EuIG (europium iron garnet)
functional: HSE06 hybrid DFT
formation energy: -2.28 eV/atom

rock salt sodium chloride [Fm-3m], single point on the r2SCAN geometry
functional: r2SCAN with independent particles and HSE06's gap, at long wavelengths
index of refraction: 1.58
refractive index anisotropy (Δn): 0.000
lab value: refractive index = 1.54 (visible)

Cs2Cd3Te4 (cesium cadmium telluride) [Ibam]
functional: r2SCAN meta-GGA
formation energy: -0.89 eV/atom

B2 YIr
functional: PBE+D3
unit cell dimension a: 3.393 angstrom
lab value: a = 3.4 Å